Computed values

* orthorhombic MgB7(010) surface (Imma, orthorhombic), terminated by B over B and 3 B, from the bulk band edges: r2SCAN valence band maximum below the vacuum level 4.80 eV